Calculations on orthorhombic SnGeSSe(110) surface (space group Pmc2_1) (t_film = 8.8 Å) with PBEsol yield an electron affinity of 4.00 eV.